Calculated properties

KCuFe₂Cl₈ (#147) by HSE06 → computed Eg^dir 1.92 eV
Rh₂CuSi (#123) by r2SCAN → average QTAIM charge of Rh -0.65 e, average QTAIM charge of Cu 0.18 e, average QTAIM charge of Si 1.13 e